Compound, Symmetry, Functional, Remark, Result
trigonal Ga₄P₂AsSb, P3m1, PET-OMat-S (machine-learned potential), without LO-TO splitting, top optical phonon 342 cm-1
tetragonal BaYIn₂, P4/mmm, DFT-PBEsol, -, energy of formation -0.50 eV/atom
rhombohedral CdZn₃Se₄, R3m, DFT-PBEsol, without LO-TO splitting, top optical phonon 234 cm-1
WAlS3O, P-1, PET-OMAD-S (machine-learned potential), -, bulk modulus 58 GPa